{"compound": "theta-CuGa2", "space_group": "P4/mmm", "system": "-1.5% biaxial strain in the (001) plane", "method": "vdW-DF-cx", "density of states within about 0.2 eV of the Fermi level [states/eV per atom]": 0.260, "mean Fermi velocity [10⁵ m/s]": 11.11, "energy relative to the unstrained cell [meV/atom]": 3.982, "mean in-plane stress, positive in tension [GPa]": -2.689}
{"compound": "wurtzite SiGe", "space_group": "P63mc, #186", "system": "+1.2% biaxial strain in the (11-20) plane", "method": "DFT-LDA", "energy relative to the unstrained cell [meV/atom]": 3.604, "mean in-plane stress, positive in tension [GPa]": 2.225}
{"compound": "NiPdFeMn", "space_group": "P4mm, #99", "system": "+1.12% shear strain between [100] and [001]", "method": "DFT (PBEsol)", "net moment [μB per atom]": 1.85}
{"compound": "Ga5P4As", "space_group": "I-4, #82", "method": "GFN1-xTB (tight binding)", "shear modulus (Hill average) [GPa]": 35.74, "Young's modulus (Hill average) [GPa]": 90.97, "elastic constant C11 [GPa]": 107.5, "elastic constant C12 [GPa]": 42.87, "elastic constant C13 [GPa]": 49.83, "elastic constant C33 [GPa]": 100.4}